Computed values

MACE-MPA-0 (machine-learned potential) run on Ta₂Nb (space group I4/mmm) (remark: without LO-TO splitting) finished: maximum zone-center phonon frequency (no LO-TO splitting) = 166 cm^-1
PET-OMAD-S (machine-learned potential) run on Cs₂BaSn₂S₄ (space group C2/m) (remark: without LO-TO splitting) finished: maximum zone-center phonon frequency (no LO-TO splitting) = 280 cm^-1